1. Sr2Ag3Ga5 (Ibam): DFT (r2SCAN) computed band gap after filling with hydrogen 0.00 eV